PET-OMat-S (machine-learned potential) predicts that MnNiS<sub>4</sub> (Imma) (remark: not the ground state) has an energy of formation of -0.4 eV/atom.
HSE06 gives the neutral V<sub>Mg</sub> defect in Mg<sub>3</sub>Pd<sub>2</sub>Ag<sub>3</sub> (P-62m) (24-atom simulation cell, with respect to the elemental phases) (remark: doubtful: it includes the strain energy of another functional's geometry) a defect formation energy of 2.0 eV.
r2SCAN+SOC gives the (100) surface of ZrTiAs (I4/mmm) (3.7 Å film) a work function of 3.7 eV.
HSE06 predicts that the Ga<sub>Mg</sub> defect in Mg<sub>2</sub>VO<sub>4</sub> (Fd-3m) (1 out of 8) (remark: doubtful: the cells may be in different spin or electronic states, so their differences needn't come from the stated change) has a substitution energy of 2.6 eV.
HSE06 predicts that the Se<sub>Cl</sub> defect in PrTeCl (P4/nmm) (25% Se doping) (remark: doubtful) has a largest spin moment on one atom of 1.914 μB.
HSE12s predicts that the Pd<sub>Cu</sub> defect (site 3 of 3) in Ti<sub>3</sub>Cu<sub>4</sub>Al (Pmm2) (1 out of 16) has a density of states within about 0.4 eV of the Fermi level of 0.461 states/eV per atom.
rev-vdW-DF2 predicts that the P<sub>Se</sub> defect (site 4 of 4) in 6R-TaSe<sub>2</sub> (R3m) (25% P doping) has a density of states within about 0.4 eV of the Fermi level of 0.429 states/eV per atom.
PBEsol predicts that SrPbSn<sub>2</sub>O<sub>6</sub> (I-42m) has a hole mass (harmonic mean over directions) of 1.342 m_e and a highest zone-centre vibration of the computed cell of 732.1 cm⁻¹.